Calculated properties

[r²SCAN+rVV10] lone cobalt adatom on suspended monolayer 1H-WS₂ with one oxygen dopant replacing an S atom of the upper face, as adsorbed, incident from above (remark: this method missed its lab check): vertical displacement from the sheet midplane, upward positive = 2.42 Å
[r²SCAN+rVV10] In/GaSe monolayer with one upper-face Se monovacancy (one In atom, no substrate), transition state for permeation through the layer: vertical displacement from the sheet midplane, upward positive = -0.42 Å, net Bader charge of In = 0.80 e, Hirshfeld atomic spin moment, In = 0.04 Bohr magnetons, net spin magnetization = 1 Bohr magnetons, d_min(In–Se) = 2.55 Å, d_min(In–Ga) = 2.66 Å
[r²SCAN+rVV10] one Ru atom on free-standing monolayer 1T-PtSe2 with one Se vacancy in the upper face, at the transition state for passing through (remark: the top is a crossing of two electronic states): vertical displacement from the sheet midplane, upward positive = -2.32 Å, net Bader charge of Ru = 0.45 e, Hirshfeld atomic spin moment, Ru = 2.23 Bohr magnetons, net spin magnetization = 2 Bohr magnetons, d_min(Ru–Se) = 2.41 Å, energy penalty for distorting the sheet = 0.24 eV
[r²SCAN+rVV10] one Na atom on free-standing monolayer 1H-MoTe2 with one Te vacancy in the upper face, at the transition state for passing through: vertical displacement from the sheet midplane, upward positive = -1.86 Å, net Bader charge of Na = 0.79 e, Hirshfeld atomic spin moment, Na = 0.01 Bohr magnetons, net spin magnetization = 1 Bohr magnetons, d_min(Na–Te) = 2.59 Å, d_min(Na–Mo) = 3.02 Å
[r²SCAN+rVV10] single K atom on suspended single-layer 1H-WSe₂ with one V_Se in the top face, transition state for permeation through the layer: vertical displacement from the sheet midplane, upward positive = -1.14 Å, net Bader charge of K = 0.63 e, Hirshfeld atomic spin moment, K = 0.04 Bohr magnetons, net spin magnetization = 1 Bohr magnetons, d_min(K–Se) = 2.60 Å, d_min(K–W) = 2.66 Å
[r²SCAN+rVV10] one Pd atom on free-standing monolayer h-BN with a Stone-Wales defect, where it lands from below (remark: this method missed its lab check; the atom heals the defect): vertical displacement from the sheet midplane, upward positive = -2.19 Å
[r²SCAN+rVV10] single Bi atom on unsupported 1H-phase MoS₂ monolayer with a Mo vacancy and three of the S atoms bonded to it also missing, cut from the upper face, transition state for permeation through the layer: vertical displacement from the sheet midplane, upward positive = -1.08 Å, net Bader charge of Bi = 0.69 e, Hirshfeld atomic spin moment, Bi = 0.10 Bohr magnetons, net spin magnetization = 1 Bohr magnetons, d_min(Bi–S) = 2.54 Å, d_min(Bi–Mo) = 2.80 Å
[r²SCAN+rVV10] lone ruthenium adatom on suspended monolayer 1H-MoSe₂ with one oxygen dopant replacing an Se atom of the upper face, transition state for permeation through the layer: vertical displacement from the sheet midplane, upward positive = 0.91 Å, net Bader charge of Ru = 0.34 e, Hirshfeld atomic spin moment, Ru = 0.00 Bohr magnetons, net spin magnetization = 0 Bohr magnetons, d_min(Ru–O) = 1.95 Å, d_min(Ru–Mo) = 2.25 Å